DFT results

Si2GeO6 (C222), +2.4% equibiaxial strain in (100) by PBEsol (remark: doubtful) -> directionally averaged hole effective mass (harmonic mean) 2.619 m_e, strain energy E_s 8.286 meV atom⁻¹
Ga5AlP6 (C222), -1.2% biaxial strain in the (001) plane by r²SCAN -> directionally averaged hole effective mass (harmonic mean) 0.260 m_e, strain energy E_s 2.791 meV atom⁻¹, average in-plane stress (tensile positive) -1.862 GPa
BaSnO2 (P4mm) by rev-vdW-DF2 -> directionally averaged hole effective mass (harmonic mean) 0.977 m_e, VRH shear modulus G 26.98 GPa, Hill-averaged Young's modulus 70.43 GPa, elastic stiffness c11 100.6 GPa, elastic stiffness c12 82.43 GPa
BaAl2B2O7 (R32), +1.5% biaxial strain in the (0001) plane by revPBE+D3 (remark: doubtful) -> directionally averaged hole effective mass (harmonic mean) 4.517 m_e
W2Mo2S7Se (Pm) by WC -> directionally averaged hole effective mass (harmonic mean) 0.705 m_e
Sc5In2N7 (C2/m), -1.5% biaxial strain in the (001) plane by PW91 (remark: doubtful) -> directionally averaged hole effective mass (harmonic mean) 0.480 m_e
AlB3N4 (P-4m2), -3% biaxial strain in the (110) plane by GFN1-xTB (tight binding) -> directionally averaged hole effective mass (harmonic mean) 1.324 m_e, strain energy E_s 23.73 meV atom⁻¹, average in-plane stress (tensile positive) -18.42 GPa
CuInW2O8 (P2) by r²SCAN (remark: doubtful) -> directionally averaged hole effective mass (harmonic mean) 2.856 m_e
Tl2TeI6 (Fm-3m) by PBEsol (remark: doubtful) -> directionally averaged hole effective mass (harmonic mean) 0.703 m_e
Ba2YNbO6 (Fm-3m), +0.75% uniaxial strain along [111] by PBE (remark: doubtful) -> directionally averaged hole effective mass (harmonic mean) 1.460 m_e
TiZrO4 (R-3m) by rSCAN -> directionally averaged hole effective mass (harmonic mean) 0.725 m_e
YAlN2 (P3m1) by WC -> directionally averaged hole effective mass (harmonic mean) 1.714 m_e